Computed values

When Pb0.5Mo3Se4 (alloy, rhombohedral, R-3) is measured, the density is 7.42 g/cm³ (directly measured density). At the r²SCAN level, PbMo6Se8 Chevrel phase shows a density of 7.25 g/cm³, an energy above competing phases of 2 meV/atom, a cohesive energy of 4.40 eV/atom and a states at Fermi level of 0.47 per eV per atom.
At the r²SCAN level, Zr2Mn3Ni (R-3m) shows a density of 7.03 g/cm³, an energy above competing phases of 0 meV/atom, a cohesive energy of 4.53 eV/atom and a states at Fermi level of 0.55 per eV per atom.
At the r²SCAN level, Ca5Ir3O12 (P-62m) shows a density of 6.57 g/cm³, an energy above competing phases of -27 meV/atom, a cohesive energy of 5.45 eV/atom and a states at Fermi level of 0.15 per eV per atom.
At the r²SCAN level, LaCr4Al8 (I4/mmm) shows a density of 4.27 g/cm³, an energy above competing phases of 9 meV/atom, a cohesive energy of 3.88 eV/atom and a states at Fermi level of 0.27 per eV per atom.
According to r²SCAN, Ni2Zn3Si (Fd-3m) has a density of 7.64 g/cm³, an energy above competing phases of -22 meV/atom, a cohesive energy of 3.39 eV/atom and a states at Fermi level of 0.28 per eV per atom.
According to r2SCAN+U, TiV2O6 (Cm) has a density of 4.15 g/cm³ and an energy above competing phases of 87 meV/atom.
At the PBEsol level, Nb5Pd4As4 (I4/m) shows a density of 9.62 g/cm³, an energy above competing phases of 64 meV/atom and a states at Fermi level of 0.47 per eV per atom.
Measurements on LaC2 (I4/mmm) find a density of 5.29 g/cm³ (tetragonal, 298 K). According to r²SCAN, α-lanthanum carbide has a density of 5.26 g/cm³, an energy above competing phases of -16 meV/atom, a cohesive energy of 6.71 eV/atom and a states at Fermi level of 0.33 per eV per atom.
Measurements on Na2Cu(CO3)2 (P21/c) find a density of 2.984 g/cm³ (juangodoyite, powder, calculated from X-ray cell). According to r²SCAN, juangodoyite Na2Cu(CO3)2 has a density of 3.01 g/cm³, an energy above competing phases of -33 meV/atom and a cohesive energy of 5.07 eV/atom.
According to r²SCAN, Fe3Co (P4/mmm) has a density of 8.21 g/cm³, an energy above competing phases of 5 meV/atom, a cohesive energy of 4.81 eV/atom and a states at Fermi level of 0.31 per eV per atom.
At the r²SCAN level, CaMg3Si4O12 (C2) shows a density of 3.20 g/cm³, an energy above competing phases of 16 meV/atom and a cohesive energy of 6.11 eV/atom.
According to r2SCAN+rVV10, MgGaF5 (C222_1) has a density of 4.15 g/cm³, an energy above competing phases of 15 meV/atom and a cohesive energy of 4.65 eV/atom.
Experiment gives Ca2Nb2O7 (phase not stated) a density of 4.496 g/cm³ (from XRD lattice parameters). According to r²SCAN, calcium pyroniobate (Cmcm) has a density of 4.28 g/cm³, an energy above competing phases of 48 meV/atom and a cohesive energy of 6.51 eV/atom.
At the r²SCAN level, RuIn3 (P4_2/mnm) shows a density of 8.22 g/cm³, an energy above competing phases of -242 meV/atom and a cohesive energy of 3.61 eV/atom.
At the r²SCAN level, AuBe5-type ZrNi5 (F-43m) shows a density of 8.70 g/cm³, an energy above competing phases of 0 meV/atom, a cohesive energy of 5.13 eV/atom and a states at Fermi level of 0.68 per eV per atom.
According to r2SCAN+rVV10, cubic antiperovskite Ca3SnO has a density of 3.83 g/cm³, an energy above competing phases of -68 meV/atom and a cohesive energy of 4.44 eV/atom.
According to r²SCAN, NaPbScO4 (Pmc2_1) has a density of 6.32 g/cm³, an energy above competing phases of 18 meV/atom and a cohesive energy of 4.96 eV/atom.
According to r²SCAN, HfTi3 (P63/mmc) has a density of 7.19 g/cm³, an energy above competing phases of 44 meV/atom, a cohesive energy of 5.07 eV/atom and a states at Fermi level of 0.88 per eV per atom.
Experimentally, BAs (F-43m) has a density of 5.22 g/cm³. At the PBEsol level, cubic BAs (F-43m) shows a density of 5.25 g/cm³ and an energy above competing phases of 61 meV/atom.
According to r2SCAN+rVV10, Sc6SbSe5 (C2/m) has a density of 5.19 g/cm³, an energy above competing phases of 39 meV/atom, a cohesive energy of 5.17 eV/atom and a states at Fermi level of 0.54 per eV per atom.
According to r²SCAN, calcium ferrate(IV) (Pnma) has a density of 4.53 g/cm³ and a states at Fermi level of 0.06 per eV per atom.
According to r²SCAN, Fe3Al2Si (P-3m1) has a density of 6.17 g/cm³, an energy above competing phases of 66 meV/atom, a cohesive energy of 4.51 eV/atom and a states at Fermi level of 0.46 per eV per atom.
According to revTPSS, FeCo3 (P-6m2) has a density of 9.11 g/cm³ and a states at Fermi level of 1.06 per eV per atom.
At the r²SCAN level, Ca4P6O19 (P-1) shows a density of 2.89 g/cm³, an energy above competing phases of 1 meV/atom and a cohesive energy of 5.68 eV/atom.